{"formula": "β-Si3N4(0001) terminated with 6.0 Cl/nm² and 6.0 NH/nm²", "case": "reaction Cl* + RuO4 → RuO4Cl* (bound by one of its O in the place of that Cl), cell footprint 1.50 nm²", "xc": "r²SCAN+rVV10", "remark": "not checked against measurements", "adsorbed-product state energy with respect to the isolated reactants [eV]": 0.10}
{"formula": "amorphous HfO2 with 6.7 OH per nm²", "case": "reaction Mo(cht)(CO)3 → Mo(cht)(CO)2* + CO (Mo(cht)(CO)3 = tricarbonyl(cycloheptatriene)molybdenum), 1.19 nm² cell", "xc": "HSE06-D3(BJ)//r²SCAN+rVV10", "remark": "not checked against measurements; one patch of a glass that a learned potential made", "adsorbed-product state energy with respect to the isolated reactants [eV]": -0.36, "ΔE_rxn (separated reactants → separated products) [eV]": -0.10, "byproduct desorption energy, E_des [eV]": 0.26}
{"formula": "pristine TiN(100)", "case": "reaction Ru(EtCp)2 → C14H17Ru* + H* (by C-H scission, on the surface's metal atoms; Ru(EtCp)2 = bis(ethylcyclopentadienyl)ruthenium) at a full inhibitor layer of (dimethylamino)dimethyl(octyl)silane (bound by SiMe2(nOct)(NMe2) → SiC12H28N* + ½ H2; 1.1 per nm²), less one molecule per cell,, cell footprint 1.78 nm²", "xc": "optB88-vdW//r²SCAN+rVV10", "remark": "not checked against measurements", "adsorbed-product state energy with respect to the isolated reactants [eV]": -0.65}
{"formula": "Si(100)-(2×1) surface with one OH and one H per dimer and all OH groups aligned on one side of the row", "case": "reaction O-H* + Hf(MeCp)2Me(OMe) → O-Hf(MeCp)2Me* + MeOH (Hf(MeCp)2Me(OMe) = methoxo(methyl)bis(methylcyclopentadienyl)hafnium), cell footprint 1.18 nm²", "xc": "ωB97M-V//r²SCAN+rVV10", "remark": "not checked against measurements", "adsorbed-product state energy with respect to the isolated reactants [eV]": -1.41, "ΔE_rxn (separated reactants → separated products) [eV]": -0.69, "byproduct desorption energy, E_des [eV]": 0.72}
{"formula": "clean W(110)", "case": "reaction [C6H5N]H* + SiH2(NEt2)2 → [C6H5N]SiH2(NEt2)* + HNEt2 (SiH2(NEt2)2 = bis(diethylamino)silane) at a full inhibitor layer of aniline (bound by aniline → C6H6N* + ½ H2; 2.7 per nm²), cell footprint 1.48 nm²", "xc": "rev-vdW-DF2//r²SCAN+rVV10", "remark": "not checked against measurements", "adsorbed-product state energy with respect to the isolated reactants [eV]": 0.10}
{"formula": "amorphous SiO2 surface with an OH density of 4.1 nm⁻²", "case": "reaction O-H* + Cu(hfac)2 → O-Cu(hfac)* + Hhfac (Cu(hfac)2 = bis(hexafluoroacetylacetonato)copper), cell footprint 2.90 nm²", "xc": "r²SCAN+rVV10", "remark": "not checked against measurements; one patch of a glass that a learned potential made; the slab has a lower form", "adsorbed-product state energy with respect to the isolated reactants [eV]": -0.44, "ΔE_rxn (separated reactants → separated products) [eV]": 0.22, "byproduct desorption energy, E_des [eV]": 0.66}
{"formula": "bare Ru(0001)", "case": "reaction Ru(tmm)(CO)3 → Ru(tmm)(CO)2* + CO* (Ru(tmm)(CO)3 = tricarbonyl(trimethylenemethane)ruthenium) at a full inhibitor layer of diethyl disulfide (bound by Et2S2 → 2 C2H5S*; 2.5 per nm²), 1.57 nm² cell", "xc": "r²SCAN+rVV10", "remark": "not checked against measurements; the inhibitors move aside, over an unknown barrier", "adsorbed-product state energy with respect to the isolated reactants [eV]": -1.06}
{"formula": "disordered RuO2 layer on Ru(0001), with 3.8 OH per nm² (a model of ruthenium's native oxide)", "case": "reaction AlMe2(OiPr) → C5H12AlO* + H* (by C-H scission; AlMe2(OiPr) = isopropoxodimethylaluminium), cell footprint 1.57 nm²", "xc": "RPBE//r²SCAN+rVV10", "remark": "not checked against measurements; a structure isn't fully relaxed; its electronic state is in doubt; one patch of a glass that a learned potential made; other bonds change too; the reference surface relaxed to a lower form", "adsorbed-product state energy with respect to the isolated reactants [eV]": 0.30}
{"formula": "a-MoO3 with 4.1 OH/nm² (Mo native oxide model)", "case": "reaction Ru(EtCp)2 → C14H17Ru* + H* (by C-H scission; Ru(EtCp)2 = bis(ethylcyclopentadienyl)ruthenium) at a full inhibitor layer of aniline (bound by aniline + OH* → C6H6N* + H2O; 2.7 per nm²), less one molecule per cell,, cell footprint 1.46 nm²", "xc": "rev-vdW-DF2//r²SCAN+rVV10", "remark": "not checked against measurements; a structure isn't fully relaxed; its electronic state is in doubt; one patch of a glass that a learned potential made", "adsorbed-product state energy with respect to the isolated reactants [eV]": -0.09}
{"formula": "hydroxylated rutile SnO2(110), with 4.7 terminal OH and 4.7 bridging OH per nm²", "case": "reaction O-H* + RuO4 → O-RuO3(OH)*, 1.29 nm² cell", "xc": "ωB97M-V//r²SCAN+rVV10", "remark": "not checked against measurements; includes a surface proton's move; its electronic state is in doubt; sensitive to the slab's thickness; the product is barely a minimum", "adsorbed-product state energy with respect to the isolated reactants [eV]": 0.75}
{"formula": "dimerized Ge(100)-(2×1) surface saturated with one H atom per dimer atom", "case": "reaction MoOCl4 → MoOCl3* + Cl*, cell footprint 1.28 nm²", "xc": "r²SCAN+rVV10", "remark": "not checked against measurements", "adsorbed-product state energy with respect to the isolated reactants [eV]": -0.12}
{"formula": "bare cubic TaN(100), distorted", "case": "reaction hexyne → C6H9* + H* (by C-H scission, with the H going to the surface's N; hexyne = 3-hexyne), cell footprint 1.54 nm²", "xc": "r²SCAN+rVV10", "remark": "not checked against measurements; a structure isn't fully relaxed; other bonds change too; the ideal slab's distortion is peculiar to this cell", "adsorbed-product state energy with respect to the isolated reactants [eV]": -2.27}
{"formula": "amorphous Al2O3 surface with an OH density of 7.2 nm⁻²", "case": "reaction C8H11O2Si* + H* → C6H6 + C2H6O2Si* at a full inhibitor layer of trimethoxy(phenyl)silane (bound by SiPh(OMe)3 + H* → SiC8H11O2* + CH4O; 1.8 per nm²), cell footprint 1.11 nm²", "xc": "HSE06-D3(BJ)//r²SCAN+rVV10", "remark": "r2SCAN+rVV10 missed its lab check on layers' densities and losses; one patch of a glass that a learned potential made; the gaseous product is hardly bound there; the slab has a lower form", "reaction energy to the adsorbed products [eV]": 1.58}
{"formula": "amorphous TiO2 with 4.1 OH per nm², carrying the product of O-H* + RuCpEt(CO)2 → O-Ru(C5H5)(CO)2* + C2H6", "case": "reaction Ru(C5H5)(CO)2* + H2 → RuH(C5H5)(CO)2* + H* (with that H on an atom that held the fragment), 1.46 nm² cell", "xc": "r²SCAN+rVV10", "remark": "not checked against measurements; a product has no bond to the surface, and might desorb; one patch of a glass that a learned potential made; other bonds change too", "adsorbed-product state energy with respect to the isolated reactants [eV]": -0.61}
{"formula": "clean Cu(111)", "case": "reaction [C7H7N]H* + Ru(EtCp)2 → [C7H7N]Ru(EtCp)* + EtCpH (Ru(EtCp)2 = bis(ethylcyclopentadienyl)ruthenium) at a full inhibitor layer of p-toluidine (bound by toluidine → C7H8N* + ½ H2; 4.0 per nm²), less one molecule per cell,, cell footprint 1.48 nm²", "xc": "optB88-vdW//r²SCAN+rVV10", "remark": "not checked against measurements; a spectator ligand has slipped on or left its metal", "adsorbed-product state energy with respect to the isolated reactants [eV]": 0.81}
{"formula": "clean Mo(110)", "case": "reaction C3H9Si* + H2 → C3H10Si + H* at a full inhibitor layer of (diethylamino)trimethylsilane (bound by SiMe3(NEt2) → C4H10N* + SiC3H9*; 1.3 per nm²), cell footprint 1.54 nm²", "xc": "RPBE//r²SCAN+rVV10", "remark": "r2SCAN+rVV10 missed its lab check on layers' densities and losses", "ΔE_rxn (separated reactants → separated products) [eV]": -0.71}